First-principles data

HfZrPtTe6 [No. 8] | vdW-DF-cx | DOS near E_F (about ±0.4 eV): 0.317 states/eV per atom
Ga2B4As3N3 [P3m1] | WC | DOS near E_F (about ±0.4 eV): 0.145 states/eV per atom